1. Ta3W (space group Pm-3n): DFT-r2SCAN B0 228 GPa